{"compound": "Ti10Sr12GeSiO36", "space_group": "P2/m", "method": "DFT (r2SCAN)", "net magnetization [μB per atom]": 0.00}
{"compound": "Ru2CsSi2", "space_group": "I4/mmm", "system": "(001) facet", "method": "DFT (r2SCAN)", "vacuum work function [eV]": 0.97}
{"compound": "TcWTa14Ba8O48", "space_group": "C2", "method": "DFT (r2SCAN)", "mean atomic volume [A^3/atom]": 15.6}
{"compound": "Ti3MnN4", "space_group": "Pm-3m", "method": "DFT (r2SCAN)", "shear modulus μ [GPa]": 181, "Young's modulus E [GPa]": 442}
{"compound": "triiron silicide", "space_group": "Pm-3m", "method": "DFT (r2SCAN)", "largest atomic magnetic moment [μ_B]": 2.65, "magnetization [T]": 1.90, "magnitude of the spin polarization at the Fermi level [%]": 5, "min(E_non-FM) − EFM [meV per magnetic atom]": 131, "experimental value": "Fe3Si (DO3, Fm-3m): ordered moment 2.3 μB (for Fe, B site, neutron diffraction); Fe3Si (Fm-3m): saturation magnetisation 1.24 T"}
{"compound": "Al2Zn3GeSe8", "space_group": "P-4", "method": "r2SCAN+rVV10", "formation energy [eV/atom]": -0.78}
{"compound": "Be6Zn6CuTlS14", "space_group": "R3", "method": "DFT (r2SCAN)", "theoretical band-gap energy (incl. SOC) [eV]": 1.34}
{"compound": "PtSc2Ge6", "space_group": "Cmmm", "method": "DFT (r2SCAN)", "shear modulus μ [GPa]": 51, "Young's modulus E [GPa]": 129}
{"compound": "FeNdBaO4", "space_group": "Pnma", "method": "r2SCAN+U", "bulk elastic modulus [GPa]": 128}
{"compound": "ThTl2Te3", "space_group": "P63/mcm", "method": "r2SCAN+rVV10", "shear modulus μ [GPa]": 14, "Young's modulus E [GPa]": 36}
{"compound": "Cd4OHS3Cl", "space_group": "P21/m", "method": "r2SCAN+rVV10", "mean atomic volume [A^3/atom]": 21.4}
{"compound": "Ru2TaGe", "space_group": "I4/mmm", "method": "DFT (r2SCAN)", "mean atomic volume [A^3/atom]": 14.7}
{"compound": "Cd3Zn7Cl16", "space_group": "Pm", "method": "DD-r2SCANH with spin-orbit coupling", "DD-r²SCANH Eg(min. direct) − Eg(fundamental) [eV]": 0.12}
{"compound": "AuBa3O4", "space_group": "Cmmm", "method": "r2SCAN+rVV10", "formation energy [eV/atom]": -2.28}
{"compound": "TlIn2O6H3", "space_group": "Pmn21", "method": "HSE06+D3", "formation energy [eV/atom]": -1.27}
{"compound": "Rb17CuC18O18N18", "space_group": "C2", "method": "DFT (r2SCAN)", "mass per unit volume [g/cm^3]": 3.21, "E_hull (compound itself excluded from the hull) [meV/atom]": 20, "E_coh per atom [eV/atom]": 5.09}
{"compound": "Cs12O3Te2", "space_group": "P21/m", "method": "r2SCAN+rVV10", "formation energy [eV/atom]": -1.10}
{"compound": "Co2Mo3AsN", "space_group": "Fd-3m", "system": "neutral nitrogen-site vacancy", "method": "DFT (r2SCAN)", "change in total supercell magnetisation on introducing a vacancy [μ_B]": 0.34}
{"compound": "Zn2Ag3Cu", "space_group": "C2/m", "method": "DFT (r2SCAN)", "mass per unit volume [g/cm^3]": 9.42, "E_hull (compound itself excluded from the hull) [meV/atom]": 65, "E_coh per atom [eV/atom]": 2.57, "electronic density of states at the Fermi level N(EF) [per eV per atom]": 0.26}
{"compound": "Nb6Mg3O11", "space_group": "P-3m1", "system": "(02-21) facet", "method": "DFT (r2SCAN)", "remark": "may be polar", "specific surface energy [J/m2]": 1.90}
{"compound": "Tl2Ca(CN2)2", "space_group": "P-3m1", "method": "r2SCAN+rVV10", "bulk elastic modulus [GPa]": 31}
{"compound": "OsZrTe", "space_group": "F-43m", "method": "hybrid DFT (HSE06)", "theoretical direct band gap [eV]": 0.98, "theoretical band-gap energy (incl. SOC) [eV]": 0.79}
{"compound": "ZnBa2SF4", "space_group": "Amm2", "method": "DFT (r2SCAN)", "net magnetization [μB per atom]": 0.00}
{"compound": "CuAcO3", "space_group": "Pm-3m", "method": "r2SCAN+U", "mass per unit volume [g/cm^3]": 9.35, "E_hull (compound itself excluded from the hull) [meV/atom]": -37}